DFT results

Q: What does r²SCAN+rVV10 give for the reaction C6H15Si* + H2 → C6H16Si + H* at a full inhibitor layer of butyl(dimethylamino)dimethylsilane (bound by SiMe2(nBu)(NMe2) + H* → SiC6H15* + C2H7N; 0.7 per nm²) on methyl-terminated amorphous SiO<sub>2</sub> with residual OH (2.8 Si-CH<sub>3</sub> and 1.4 OH per nm²), a model of SiOCH (1.45 nm² cell) (remark: one patch of a glass that a learned potential made; the slab may have a lower form)?
A: The length of the new H-O bond in the product is 0.96 Å.

Q: What does r²SCAN+rVV10 give for the reaction C3H9Si* + H2O → C3H10OSi + H* at a full inhibitor layer of (dimethylamino)trimethylsilane (bound by SiMe3(NMe2) + H* → SiC3H9* + C2H7N; 2.5 per nm²) on amorphous HfO<sub>2</sub> film surface with an areal OH density of 6.7/nm² (1.19 nm² cell) (remark: one patch of a glass that a learned potential made)?
A: The length of the new H-O bond in the product (shorter of two) is 0.96 Å and the length of the new H-O bond in the product (longer of two) is 0.96 Å.

Task: estimate the r²SCAN+rVV10 result for the reaction Ru(cymene)(chd) → C16H21Ru* + H* (by C-H scission; Ru(cymene)(chd) = (1,3-cyclohexadiene)(p-cymene)ruthenium) on Cu2O(100) with 5.6 bridging OH per nm² (a model of copper's native oxide) (1.43 nm² cell).
Answer: length of the new H-O bond in the product 1.01 Å and length of the new C-Cu bond in the product 1.89 Å

Q: What does r²SCAN+rVV10 give for the reaction MoO2Cl* + H2 → MoHOCl(OH)* on amorphous Ta2O5 with 4.7 OH per nm², carrying the product of O-H* + MoO2Cl2 → O-MoO2Cl* + HCl (1.27 nm² cell) (remark: one patch of a glass that a learned potential made; the precursor's own reaction is doubtful; the reference surface relaxed to a lower form; the slab has a lower form)?
A: The length of the new H-O bond in the product is 0.97 Å and the length of the new Mo-H bond in the product is 1.72 Å.